Calculated properties

ZrO2: monoclinic ZrO2 with 1 C and 2 Y added, and 2 Zr removed, structure 95ed57 / r²SCAN / energy from the start -0.70 eV
Ge: germanium with 1 B and 1 N added, and 3 Ge removed, in charge state −1, structure 26c1e8 / PBEsol / energy from the start -0.14 eV
Al2O3: α-Al2O3 with 1 C, 2 O and 2 H added, and 1 Al removed, in charge state −1, structure 065e8f / r²SCAN / energy from the start -2.89 eV
Si: silicon with 1 Cu, 1 Si and 2 H added, in charge state +1, structure fc91fd / PBEsol / energy from the start -0.12 eV
GaN: GaN with 1 F, 1 N and 1 Si added, and 1 Ga removed, structure f3fe74 / PBEsol / energy from the start -1.23 eV
MgO: MgO with 2 B and 1 C added, and 1 Mg removed, in charge state −2, structure ec469c / PBEsol / energy from the start -2.29 eV
HfO2: monoclinic HfO2 with 1 O and 4 H added, in charge state +2, structure 11b2b1 / PBEsol / energy from the start 0.14 eV
CdTe: CdTe with 1 As and 3 Se added, and 3 Te removed, in charge state +1, structure 1084d6 / PBEsol / energy from the start -0.17 eV